Calculated properties

tetragonal GdPd2Si2 (No. 139), -4.5% uniaxial strain along [001] | optPBE-vdW | mean density of states in a window of roughly ±0.2 eV centred on EF 0.507 states/eV per atom | spin polarization near the Fermi level -17.76 % | max. atomic spin moment ms 6.771 μ_B | strain energy 11.56 meV/atom | σ_uniaxial (tensile > 0) -4.868 GPa
Sr2In6Ga (P-3m1), on the lattice of Sr2In6Sn | r2SCAN+SOC (remark: doubtful) | mean density of states in a window of roughly ±0.2 eV centred on EF 0.390 states/eV per atom
rhombohedral Hf5C4O (No. 166) | r²SCAN | mean density of states in a window of roughly ±0.2 eV centred on EF 0.264 states/eV per atom
monoclinic PtAuIn3 (No. 10) | r²SCAN | mean density of states in a window of roughly ±0.2 eV centred on EF 0.297 states/eV per atom
tetragonal YCu2AlGa (No. 107) | vdW-DF2 | mean density of states in a window of roughly ±0.2 eV centred on EF 0.550 states/eV per atom
tetragonal TiCu2Zn (No. 123) | SCAN | mean density of states in a window of roughly ±0.2 eV centred on EF 0.802 states/eV per atom | average band velocity magnitude at EF 4.267 10⁵ m/s
Y4SnAsS2 (P2/m), on the lattice of Y4SnSbS2 | WC | mean density of states in a window of roughly ±0.2 eV centred on EF 0.359 states/eV per atom
alpha-WB, +1% biaxial strain in the (110) plane, other dimensions held | r²SCAN | mean density of states in a window of roughly ±0.2 eV centred on EF 0.290 states/eV per atom | strain energy 5.415 meV/atom | mean in-plane normal stress in the tension-positive convention 8.349 GPa
monoclinic HfMo3N4 (No. 12), -1% uniaxial strain along [001] | vdW-DF-cx | mean density of states in a window of roughly ±0.2 eV centred on EF 0.355 states/eV per atom
NbAu2 (P6/mmm) | optB86b-vdW | mean density of states in a window of roughly ±0.2 eV centred on EF 0.337 states/eV per atom | average band velocity magnitude at EF 5.768 10⁵ m/s
tetragonal MoZrCN (No. 99) | HSE | mean density of states in a window of roughly ±0.2 eV centred on EF 0.355 states/eV per atom
Co2Si (P-62m) | DFT-LDA | mean density of states in a window of roughly ±0.2 eV centred on EF 1.413 states/eV per atom | spin polarization near the Fermi level -44.99 % | max. atomic spin moment ms 0.657 μ_B